DFT results

crystal, system, method, remark, result
(101)-oriented α-cristobalite SiO2 with a single-silanol surface concentration of 4.9 × 10¹⁴ cm⁻², "C atom (in C7H9O3Ru; bonded to 3 C and Ru) of the adsorbed product of the step O-Ru(EtCp)* + O3 → O-Ru(EtCpO3)* (earlier: Ru(EtCp)(dmpd) binds at O-H and loses dmpd as Hdmpd; dmpd = 2,4-dimethylpentadienyl), coverage 0.61 per nm²", r2SCAN ΔSCF on r2SCAN+rVV10 geometries, not checked against measurements; the product may have lower forms, "core-level C 1s binding-energy shift (relative to C bonded to 3 C and Ru in gaseous Ru(EtCp)(dmpd), 1.42, 1.43, 1.50 and 2.23 Å from its heavy neighbours) 0.05 eV; initial-state part of the C 1s shift (relative to C bonded to 3 C and Ru in gaseous Ru(EtCp)(dmpd), 1.42, 1.43, 1.50 and 2.23 Å from its heavy neighbours) 0.62 eV; final-state (screening) part of the C 1s shift (relative to C bonded to 3 C and Ru in gaseous Ru(EtCp)(dmpd), 1.42, 1.43, 1.50 and 2.23 Å from its heavy neighbours) -0.57 eV"
surface-fluorinated (-111)-oriented monoclinic HfO2 (fluorine areal density 18.3 nm⁻²), "C atom (bonded to 3 H and N; 1.7 Å above the adsorbate-free surface's top heavy atom) of intact adsorbed HfCp(NMe2)3, coverage 0.76 per nm²", r2SCAN ΔSCF on r2SCAN+rVV10 geometries, "not checked against measurements; the surface is metastable, as it has a lower form; a bond of the surface opens", core-level C 1s binding-energy shift (relative to C bonded to 3 H and N in gaseous HfCp(NMe2)3) 0.70 eV; initial-state part of the C 1s shift (relative to C bonded to 3 H and N in gaseous HfCp(NMe2)3) 1.56 eV; final-state (screening) part of the C 1s shift (relative to C bonded to 3 H and N in gaseous HfCp(NMe2)3) -0.86 eV
bare (10-10) β-Si3N4, "C atom (bonded to 3 H and Si; C-Si 1.86 Å) of intact adsorbed SiMe3Cl, coverage 0.76 per nm²", r2SCAN ΔSCF on r2SCAN+rVV10 geometries, "not checked against measurements; at best metastable, as a reacted form is lower", core-level C 1s binding-energy shift (relative to C bonded to 3 H and Si in gaseous SiMe3Cl) 0.87 eV; initial-state part of the C 1s shift (relative to C bonded to 3 H and Si in gaseous SiMe3Cl) 1.71 eV; final-state (screening) part of the C 1s shift (relative to C bonded to 3 H and Si in gaseous SiMe3Cl) -0.84 eV
H_fcc/Ru(0001) at θ_H = 1, "C atom (in a molecule with no bond to the surface; bonded to 3 H and O; 3.7 Å above the adsorbate-free surface's top heavy atom; one of 3 alike) of intact adsorbed Hf(OMe)4, coverage 0.99 per nm²", RPBE ΔSCF on r2SCAN+rVV10 geometries, not checked against measurements; the hole is probably overscreened in this small cell, "core-level C 1s binding-energy shift (relative to C bonded to 3 H and O in gaseous Hf(OMe)4, after adding the adsorbate-free surface's work function) -1.07 eV"
surface-hydroxylated (0001) α-Al2O3 (areal density of bridging OH = 15.3 nm⁻²), "C atom (in a molecule with no bond to the surface; bonded to 2 H, O and C) of intact adsorbed SiMe3(OEt), coverage 0.73 per nm²", r2SCAN ΔSCF on r2SCAN+rVV10 geometries, not checked against measurements, "core-level C 1s binding-energy shift (relative to C bonded to 2 H, O and C in gaseous SiMe3(OEt)) -0.78 eV; initial-state part of the C 1s shift (relative to C bonded to 2 H, O and C in gaseous SiMe3(OEt)) 0.07 eV; final-state (screening) part of the C 1s shift (relative to C bonded to 2 H, O and C in gaseous SiMe3(OEt)) -0.85 eV"